DFT results

Ir₂CoCr₁₃ (P4/mmm, no. 123) by MACE-MPA-0 (machine-learned potential) → G_VRH 97.53 GPa, isotropic Young's modulus in the Voigt–Reuss–Hill (VRH) scheme 246.9 GPa, elastic stiffness c11 272.1 GPa, elastic stiffness c12 126.3 GPa, elastic stiffness c13 125.5 GPa, elastic stiffness c33 282.3 GPa
RuFe8 (I4/mmm) by DFT (PBEsol) (remark: doubtful) → ΔH_f 0.08 eV/atom
NiRhVTa₅ (P1, no. 1) by DFT (r2SCAN) → N(E) within ~0.4 eV of E_F 0.814 states/eV per atom
MnHgF₆ (C2/m, no. 12) by DFT (LDA) → maximum local spin moment 2.341 μ_B
PtSSe (P63mc) by DFT (LDA) → harmonic average of the effective mass of holes over crystal directions 1.006 m_e
PtAuPd₆ (P4/mmm, no. 123) by DFT (PBEsol) → N(E) within ~0.2 eV of E_F 1.818 states/eV per atom, G_VRH 55.88 GPa, isotropic Young's modulus in the Voigt–Reuss–Hill (VRH) scheme 154.1 GPa, elastic stiffness c11 252.9 GPa, elastic stiffness c12 191.8 GPa, elastic stiffness c13 189.4 GPa
rutile TaO₂, [100] axis strained uniaxially by +0.75% by DFT (PBEsol) → N(E) within ~0.2 eV of E_F 0.398 states/eV per atom, ΔE vs. the undeformed cell 0.290 meV/atom, uniaxial stress (+ tensile, − compressive) 1.113 GPa
MgGa2Te4 (Ama2) by MACE-MPA-0 (machine-learned potential) → incompressibility 26 GPa
Ir₂FeMo (P4/mmm, no. 123) by hybrid DFT (HSE06) → atomic volume 13.3 Å^3/atom
In₅Ag₂ (C2/m, no. 12) by PET-OMat-S (machine-learned potential) → atomic volume 24.1 Å^3/atom
GdOH (R-3m, no. 166), ε_biax = +1.5% in the (0001) plane by hybrid DFT (HSE06) → harmonic average of the effective mass of holes over crystal directions 0.803 m_e, maximum local spin moment 6.846 μ_B
PtVNb₂ (P4₂/mmc, no. 131), in the ferromagnetic phase by DFT (PBEsol) → ΔH_f -0.37 eV/atom
Cs4Mg2Cd2BiSb3 (Fmm2), at 1.5 GPa by PBE0 → theoretical band-gap energy 1.32 eV
C18H4F4N4S4 (P-1) by r2SCAN+D4 (remark: doubtful) → electron effective mass m* 2.46 m_e
ordered Cd₀.₈Hg₀.₂S₀.₂Te₀.₈ (Cm, no. 8) by Stillinger-Weber (force field) → atomic volume 31.9 Å^3/atom
Pb₂BaTe₃ (P-3m1, no. 164), ε_biax = -1% in the (0001) plane by hybrid DFT (HSE06) → theoretical band-gap energy 1.82 eV
BiLi₃Se₄ (I-42m, no. 121) by DFT (LDA) (remark: doubtful) → electron effective mass m* 0.59 m_e
GaInS₃ (P6₁, no. 169), uniaxial strain ∥ [0001]: -4.5%, transverse dimensions constant by WC → electron effective mass m* 0.22 m_e
NiLiRb₂F₆ (Fm-3m, no. 225), ferromagnetic (111) planes stacked antiferromagnetically by r2SCAN-L → N(E) within ~0.4 eV of E_F 0.273 states/eV per atom, maximum local spin moment 0.884 μ_B
BiIn₂S (R-3m, no. 166) by DFT (LDA) → N(E) within ~0.2 eV of E_F 0.487 states/eV per atom
C₉H₈BrNO₂ (P-1, no. 2), P = 6 GPa by HSE06+D3 → theoretical band-gap energy 2.29 eV
Pb₂AuNi₉ (P4/mmm, no. 123) by SevenNet-l3i5 (machine-learned potential) → atomic volume 13.4 Å^3/atom
PbHgCu₂SeTe₃ (Cm, no. 8), lattice fixed to that of Cu₂HgGeSeTe₃ by DFT (r2SCAN) → N(E) within ~0.2 eV of E_F 0.155 states/eV per atom
CuAu₃ (Pmmn, no. 59), ε_biax = -1.6% in the (001) plane by DFT (r2SCAN) → lattice parameter a 4.616 angstrom, length of lattice vector b 5.503 angstrom, unit-cell edge length c 5.041 angstrom, D_calc 16.97 g cm⁻³, mean distance to the closest neighbouring atom 2.750 angstrom, shortest Cu–X distance (X in the first shell) 2.753 angstrom